First-principles data

Crystal  Symmetry  Case  Functional  Result
Sn2BiSb3Te8  Pm, monoclinic  free-standing 2D crystal, 2-layer-thick film  r2SCAN+rVV10  average electron effective mass 0.12 m₀
HfNbC2  Pmmm, orthorhombic  Zr substituting for Hf (ZrHf), in-plane biaxial strain of +0.8%, (100) orientation (pseudocubic {110}), 1-in-8 substitution  DFT (r2SCAN)  mean density of states in a window of roughly ±0.4 eV centred on EF 0.265 states/eV per atom
molybdenum ditelluride (MoTe2)  -  free-standing 2D crystal  HSE06@PBE  ionization potential 4.9 eV
InAl5N6  Cm  -  MACE-MPA-0 (machine-learned potential)  atomic volume 11 Å³ per atom